Calculated properties

[GGA-PBEsol] Ti5Ni3 in P4/mmm, (110) surface, 6.3 Å film: D(E) averaged from about 0.2 eV below to about 0.2 eV above EF = 1.543 states/eV per atom
[r²SCAN] Ca1 O3 V1, (100)-cut slab, thickness t ≈ 8 Å: D(E) averaged from about 0.2 eV below to about 0.2 eV above EF = 0.183 states/eV per atom, spin polarization near EF = 100 %, largest atomic spin magnetic moment = 1.251 Bohr magnetons
[r²SCAN] Cu1 Hf1 Sc1, (100)-cut slab, thickness ≈ 8 Å, Au substituted for the outermost Cu: D(E) averaged from about 0.2 eV below to about 0.2 eV above EF = 0.727 states/eV per atom, spin polarization near EF = 2.47 %, largest atomic spin magnetic moment = 0.359 Bohr magnetons
[GGA-PBEsol] Fe2 Ni1 Pt1 in R-3m, #166, (10-10)-oriented surface, film thickness 6.8 Å: D(E) averaged from about 0.2 eV below to about 0.2 eV above EF = 1.014 states/eV per atom, spin polarization near EF = -59.94 %, largest atomic spin magnetic moment = 2.977 Bohr magnetons
[LDA+SOC] NbSnSe4 in C2/m, sheet, 2 layers: D(E) averaged from about 0.2 eV below to about 0.2 eV above EF = 0.461 states/eV per atom
[GGA-PBEsol] Cr1 Rh4 Ti5 in P4/mmm, #123, (1 1 0)-oriented surface, film thickness 6.3 Å (remark: doubtful): D(E) averaged from about 0.2 eV below to about 0.2 eV above EF = 1.026 states/eV per atom
[rMS-RPBEl] Ti2Fe in I4/mmm: D(E) averaged from about 0.2 eV below to about 0.2 eV above EF = 1.097 states/eV per atom, average vF = 2.567 10⁵ m/s
[HSE] MoCrC in P3m1, (11-20) surface, 5.9 Å film: D(E) averaged from about 0.2 eV below to about 0.2 eV above EF = 0.431 states/eV per atom, spin polarization near EF = 13.54 %, largest atomic spin magnetic moment = 2.363 Bohr magnetons
[GGA-PBEsol] Nb3W2Mo in P4mm: D(E) averaged from about 0.2 eV below to about 0.2 eV above EF = 0.609 states/eV per atom, VRH shear modulus G = 91.57 GPa, Young's modulus E in the Hill approximation = 243.8 GPa, elastic stiffness c11 = 415.9 GPa, elastic stiffness c12 = 158.9 GPa, elastic stiffness c13 = 157.7 GPa
[HSE] Cu3Au-type PdCu3, (3 1 1)-oriented surface, film thickness 4.4 Å (remark: doubtful): D(E) averaged from about 0.2 eV below to about 0.2 eV above EF = 0.190 states/eV per atom
[r²SCAN] Cr1 Mg1 O3 in R-3, #148, (0001)-oriented surface, film thickness 9.1 Å: D(E) averaged from about 0.2 eV below to about 0.2 eV above EF = 0.309 states/eV per atom, spin polarization near EF = 100 %, largest atomic spin magnetic moment = 2.223 Bohr magnetons
[r²SCAN] Ag1 Pd8 in I4/mmm, #139, (1 1 0)-oriented surface, film thickness 11.7 Å: D(E) averaged from about 0.2 eV below to about 0.2 eV above EF = 1.639 states/eV per atom
[r²SCAN] Ni5 Si1 in Cmmm, #65, (0 1 0)-oriented surface, film thickness 5.1 Å: D(E) averaged from about 0.2 eV below to about 0.2 eV above EF = 0.773 states/eV per atom, spin polarization near EF = -56.33 %, largest atomic spin magnetic moment = 0.471 Bohr magnetons
[HISS] In5N2P2Sb in I-4m2 (remark: doubtful): D(E) averaged from about 0.2 eV below to about 0.2 eV above EF = 0.171 states/eV per atom
[vdW-DF-cx] MoSi2-type Au2Al, (1 0 0)-oriented surface, film thickness 6.7 Å: D(E) averaged from about 0.2 eV below to about 0.2 eV above EF = 0.367 states/eV per atom
[LDA] Cu1 Ga1 Zr1 in Pnma, #62, (1 0 0)-oriented surface, film thickness 6.5 Å: D(E) averaged from about 0.2 eV below to about 0.2 eV above EF = 1.081 states/eV per atom